Computed values

formula	symmetry	theory	remark	electron effective mass m* [m_e]
C<sub>4</sub>H<sub>14</sub>Cl<sub>2</sub>CoN<sub>2</sub>O<sub>6</sub>	P2<sub>1</sub>/c, #14	HISS	doubtful	8.48